Computed values

ZnBe$_{7}$O$_{8}$ (C2) by r2SCAN => ρ$_{calc}$ 3.61 g/cc, atomisation energy per atom 5.93 eV/atom
Ca$_{2}$VO$_{4}$(O$_{2}$) (P2$_{1}$/c) by r2SCAN+U => ρ$_{calc}$ 3.02 g/cc, signed distance to the hull of all other phases (positive above) 0 meV per atom